At the the study of doping limits (r2SCAN+rVV10, against HSE06's band edges) level, cubic ZnY2Se4 (Fd-3m) shows a n-type doping limit below the conduction-band bottom of -1.00 eV and a p-type doping limit above the valence-band top of 0.26 eV.

According to the study of doping limits (r2SCAN, against HSE06's band edges), monoclinic ZnCu2SiTeSe3 (Cm) has a n-type doping limit below the conduction-band bottom of 0.94 eV and a p-type doping limit above the valence-band top of -0.10 eV.